{"compound": "amorphous SiO₂ slab bearing 4.1 OH per square nanometer of surface", "system": "band of the antisymmetric deformation of CH3 bonded to O (6 modes per cell) at the reacting site before the step O-H* + O-Hf(OMe)3* → (O)2Hf(OMe)2* + MeOH (earlier: Hf(OMe)4 monomer binds at O-H and loses OMe as MeOH), cell area 1.5 nm²", "method": "r2SCAN+rVV10", "remark": "such values missed their lab check in r2SCAN+rVV10; one small patch, and a learned potential made the glass", "ω_harm (intensity-weighted mean) [cm⁻¹]": 1488, "ω_harm (D in place of H) [cm⁻¹]": 1072}